Within r2SCAN, NaSbTe₂ (C2/m, No. 12) (remark: doubtful) is found to have a mean electronic relative permittivity of 13.97 and a long-wavelength refractive index (mean over directions) of 3.738.
Within PET-OMat-S (machine-learned potential), PbAg₂Te₃ (Imm2, No. 44) is found to have a volume of 35.5 Å³/atom.
Within PBEsol, Sn₅GeSi₄ (Imm2, No. 44) is found to have a volume of 27.1 Å³/atom.
Within PBEsol+D3, GaHg₂AgTe₄ (I4̄2m, No. 121) is found to have a volume of 31.0 Å³/atom.
Within PBEsol+D3, Ga5P4Sb (Imm2) (+1% biaxial strain in the (100) plane) is found to have a volume of 22.0 Å³/atom.
Within PBEsol, ScHfN2 (P63/mmc) is found to have a lowest optical phonon at the zone centre (negative if imaginary) of 79.63 cm⁻¹, a resistivity from phonons at 300 K (in the basal plane) of 20.79 μΩ cm, a resistivity from phonons at 300 K (along c) of 10.63 μΩ cm, an electron-phonon coupling constant λ of 0.386 and an electrons' mean free path at 300 K of 8.571 nm.
AgLiTi₄ (P4/mmm, No. 123) was studied in PBEsol, where its phonon-limited resistivity at 300 K equals 37.9 μΩ cm.
Within HSE06, GaAl2P3 (Imm2) (+3% biaxial strain in the (001) plane) is found to have a computed smallest direct gap of 2.661 eV.